Q: What does TPSS give for B3Al2Sb5 [C2] (remark: doubtful: it includes the strain energy of another functional's geometry)?
A: The formation energy is 0.3 eV/atom.

Q: What does PBEsol give for orthorhombic Ge2BiSb3Se8 [C222, no. 21]?
A: The formation energy is -0.2 eV/atom.

Q: What does LDA give for CoAuCuIn [F-43m] (-2.4% biaxial strain in the (110) plane)?
A: The density of states within about 0.2 eV of the Fermi energy is 0.659 states/eV per atom, the average Fermi velocity is 4.629 10⁵ m/s, the spin polarization ratio near the Fermi energy is -14.50 %, the largest on-site spin moment is 0.309 μB and the E_strain is 16.77 meV per atom.

Q: What does PBEsol give for monoclinic Pt2Ni2GeSi3 [Pm, no. 6]?
A: The distance from germanium to the closest atom in its first coordination shell is 2.347 Å and the maximum distance from Ge to its first-shell neighbors is 2.817 Å.